Simulation summary

At the HSE06-D3(BJ)//r2SCAN+rVV10 level, the reaction Hf* + 4 F* + 2 CH4(g) → Hf vacancy + HfF2(CH3)2(g) + 2 HF(g) at a top Hf atom (originally bonded to 6 F) on HfF4(100) surface (periodic surface cell, 1.52 nm² in area) (remark: r2SCAN+rVV10 missed its lab check on which materials etch) shows a ΔE_overall per atom removed of 7.67 eV.
At the LAK on r2SCAN geometries level, an In atom (neighbours O at 2.10, 2.18, 2.19, 2.20, 2.24 and 2.35 Å; nearest metal In at 3.12 Å; 2.69 Å from the defect) at interstitial H (charge 0; as H on metal; nearest metals Zn at 1.8 Å, In at 2.0 Å, In at 2.7 Å, Zn at 2.9 Å and Zn at 3.6 Å) in amorphous indium gallium zinc oxide with an atomic ratio of In:Ga:Zn = 5:1:3 (remark: a learned potential made the glass; the structure isn't a minimum in HSE06; this form is never the stable one in HSE06) shows an atomic s spin population ρs in the PAW sphere of -0.003 electrons, an atomic p spin population (PAW sphere) of -0.003 electrons and a d-orbital spin population in the atom's PAW sphere of 0.000 electrons.
According to LDA, polar orthorhombic (Pca21) HfO2 with Gd on 6.25% of the cation sites and compensating vacancies on 1.56% of the O sites (Hf30Gd2O63 SQS (one configuration), (111) film, in-plane strain +2% biaxial, single domain, long axis labelled 1, polarization axis labelled 3 with its sense taken from the fluorite parent) (remark: not checked against measurements) has a C11 of 342 GPa, a C22 of 380 GPa, a C33 of 376 GPa, a C23 of 120 GPa, a C13 of 102 GPa and a C12 of 129 GPa.
At the r2SCAN+rVV10 level, the etch step (*O)2SiF2 + PF5(g) → (*O)SiF3 + *OPF4 (PF5 breaking the Si-O back bond) on α-quartz SiO2(0001) surface with 9.7 geminal OH groups per nm² (simulation box with 1.44 nm² in-plane area) (remark: this method missed its lab check on barriers) shows a reaction barrier measured from the adsorbed initial state of 2.86 eV, a saddle-point energy relative to the separated-reactant asymptote of 2.40 eV, a ΔE‡_rev of 0.51 eV and an overall energy barrier (largest rise from any state to a later one) of 2.86 eV.
At the GGA-PBEsol level, Sr-doped monoclinic Hf0.25Zr0.75O2 (P21/c) with Sr on 3.12% of cation sites and charge-compensating vacancies on 1.56% of O sites (unstressed, disorder represented by a single Zr24Hf7SrO63 quasirandom cell) shows an average low-frequency dielectric constant at constant strain of 20.2, a lowest principal clamped static permittivity ε^S of 16.7, an ε2^S (static, ε1^S ≤ ε2^S ≤ ε3^S, principal values) of 21.2 and a highest principal component of the static clamped-strain permittivity of 22.7.
According to r²SCAN, a Ga atom (neighbours O at 1.88, 1.92, 1.96, 1.97 and 1.98 Å; nearest metal Ga at 2.87 Å; 4.31 Å from the defect) at an O vacancy (charge +1; the missing O was bonded to 3 In; nearest metals In at 2.0 Å, In at 2.2 Å, In at 2.8 Å, Ga at 3.3 Å and Ga at 3.9 Å) in amorphous In-Ga-Zn oxide (In:Ga:Zn = 1:2:1) (remark: not checked against measurements; a learned potential made the glass; this method's Ga and In couplings were 30 to 70% too small in two measured radicals; the isotropic part lacks core polarization; this form is never the stable one in HSE06) has an isotropic hyperfine parameter for ⁶⁹Ga of 82.7 MHz, a gallium-69 principal hyperfine value of least magnitude of 81.2 MHz, a ⁶⁹Ga hyperfine principal value (intermediate in magnitude) of 82.0 MHz and a largest-magnitude ⁶⁹Ga A-tensor principal component of 84.8 MHz.
At the harmonic transition-state theory on rev-vdW-DF2 level, the reaction Ir(CH2CHCH2)(CO)* → Ir(CO)* + CH2CHCH2* on Si-terminated IrSi(011) (axes b < a < c) (remark: this method missed its lab check on barriers) shows a base-10 logarithm of the forward reaction rate constant in s⁻¹ at 200 °C of 8.0, a base-10 logarithm of the forward reaction rate constant in s⁻¹ at 300 °C of 8.8, a base-10 logarithm of the forward reaction rate constant in s⁻¹ at 400 °C of 9.4 and a log10 of the site-normalized backward rate constant in s⁻¹ at unit coverages, 300 °C of 8.7.
According to PBE0-D3(BJ)/SMD//B3LYP-D4, the aqueous cleavage of the Si-F bond of Si(OSiH3)3-F (a cluster model of fluorinated SiO2) by acid hydrolysis with H3O⁺ (3 further explicit waters, etchant at 1 mol/L, associative path) (remark: this method missed its lab check; the change with temperature is unreliable; probably too high, as the hydronium must stay beside the bond) has a log10(k_Eyring/s⁻¹) per bond at 80 °C with 1 mol/L etchant of -5.1 and a log10(k_Eyring/s⁻¹) per bond at 160 °C with 1 mol/L etchant of -3.8.
According to r2SCAN-D4/SMD//B3LYP-D4 with 12 explicit outer waters, the dissociation of aqueous C9H8NO⁺ into H⁺ and C9H7NO (ligand, in any protonation state: 8-hydroxyquinolinate) (remark: the method's mean absolute error on like measurements is 2.0 log units) has a dissociation constant (pKa, 25 °C) of 5.4.
At the HSE06 on r2SCAN geometries level, an V atom inserted into amorphous SiO2 (averaged over the lowest-energy site in each cell) (remark: not checked against measurements; a learned potential made the glass) shows a (3+/2+) triple donor level above the valence band of 0.66 eV, a (2+/1+) double donor level above the valence band of 4.02 eV and a (1+/0) donor level above the valence band of 4.73 eV.
According to PBEsol on HSE06 geometries, an N vacancy (charge +1; 5.1 Å into the amorphous Si3N4 from the interface at the Ga face (0001) of GaN; nearest its centre are Si at 1.7 Å, Si at 2.1 Å and N at 2.7 Å) in a stack of Si3N4/GaN structure with polar interfaces (remark: atoms' shifts narrowly missed their lab check; one small model of the interface; includes a wider rearrangement of the stack; atoms move off their sites) has an initial-state shift in the 1s binding energy of one nitrogen atom caused by the defect centered 3.0 Å away of 0.14 eV, a change in Si 2p binding energy on introducing the defect (initial-state model, single atom, lower in value of 2 kinds of site 3.1 Å from the defect centre) of -0.46 eV, a defect-induced initial-state Si 2p binding-energy shift for one atom 3.1 Å from the defect center (higher-valued of 2 site types at that distance) of 0.01 eV, a change in N 1s binding energy on introducing the defect (initial-state model, single atom, lower in value of 2 kinds of site 3.1 Å from the defect centre) of -0.02 eV, a defect-induced N 1s XPS binding energy shift in the initial-state approximation, averaged over the 2 atoms forming the higher-valued of 2 sets located 3.1 Å from the center of the defect of 0.47 eV and an initial-state shift in the 1s binding energy of one nitrogen atom caused by the defect centered 3.2 Å away of 0.08 eV.
At the transition-state theory on rev-vdW-DF2//r2SCAN+rVV10 (no better than guessing on published processes) level, the initial uptake of tetrakis(tert-butoxo)hafnium after the inhibitor (dimethylamino)trimethylsilane (100 Pa; a full layer wherever it stays) on clean Cu(111) surface versus an a-HfO2 surface with 6.7 OH groups per nm² (P_prec = 10 Pa) (remark: this method missed its lab check on sticking probabilities; first steps on ideal surfaces, not a film's selectivity; one patch of a glass that a learned potential made; this approach missed its lab check on selectivity; uptake on HfO2 is rough) shows a decadic logarithm of the uptake rate ratio r(Cu(111))/r(HfO2) at 150 °C of 15.0.
At the r2SCAN+rVV10//rev-vdW-DF2 level, SiH3SiH2 adsorbed on Mo(110) precovered with 10.7 Si per nm² (1.12 nm² cell) (remark: the same calculation in rev-vdW-DF2 missed its lab check on clean surfaces) shows an energy of formation from SiH4(g) and H2(g) of -1.03 eV and a change in adsorbate binding energy from the clean surface (positive = weakened, negative = strengthened) of 1.45 eV.
At the RPBE//rev-vdW-DF2 level, CHICO adsorbed on Ru(0001) (remark: the same calculation in rev-vdW-DF2 missed its lab check; some starts fell apart, so it may be short-lived) shows an adsorption energy, with more negative values meaning stronger binding of -1.82 eV and a ΔE_form (ref. H2O(g), CH4(g), HI(g), H2(g)) of 2.97 eV.
At the r2SCAN on HSE06 geometries level, the C-Al pair (C_i–Al_Si) in 4H-SiC (4H polytype, charge 0, spin 1/2, on the quasi-cubic site of Si, about Cs symmetry, nucleus: C with 4 Si at 1.88 to 1.91 Å, 2.72 Å from the atom with the most spin, mean of 2 alike) shows a Voronoi spin population of the atom of 0.043 electrons.
At the ωB97M-V//PBE0-D3(BJ) level, the gas-phase reaction HfCp(NMe2)3 + H2O → Hf(NMe2)3(OH) + CpH (remark: not checked against measurements) shows a ΔH(298 K) of reaction of 21.2 kJ/mol, a ΔG (298 K, 1 bar) of 3 kJ/mol, a ΔG (500 K, 1 bar) of -9 kJ/mol and a ΔG (700 K, 1 bar) of -20 kJ/mol.